Computed values

| Crystal | Symmetry | Case | Method | Result |
|---|---|---|---|---|
| Ca₂Mg₂As₂O | I4/mmm | 300 K | DFT-r2SCAN | phonon frequency below which 50% of the heat is carried 93 cm⁻¹; phonon frequency below which 90% of the heat is carried 189 cm⁻¹ |
| InGa₃Se₄ | P6₃mc | - | r²SCAN+rVV10 | vibrational free energy at 50 K 28 meV/atom; vibrational free energy at 100 K 22 meV/atom; vibrational free energy at 200 K 0.0 meV/atom; vibrational free energy at 298 K -33 meV/atom; vibrational free energy at 600 K -179 meV/atom; vibrational free energy at 1000 K -431 meV/atom |
| NbO₂ (niobium(IV) oxide) | C2 | 600 K | DFT-r2SCAN | phonon frequency below which 50% of the heat is carried 65 cm⁻¹; phonon frequency below which 90% of the heat is carried 233 cm⁻¹ |
| Zr₃Ni₂Pd₂Sb₄ | Pm | electrons in the conduction band | HSE06+SOC | Seebeck coefficient at 900 K and a carrier concentration of 1e+18 cm⁻³ -23 μV K⁻¹; Seebeck coefficient at 900 K and a carrier concentration of 1e+19 cm⁻³ -23 μV K⁻¹; Seebeck coefficient at 900 K and a carrier concentration of 1e+20 cm⁻³ -25 μV K⁻¹; Seebeck coefficient at 900 K and a carrier concentration of 1e+21 cm⁻³ -35 μV K⁻¹ |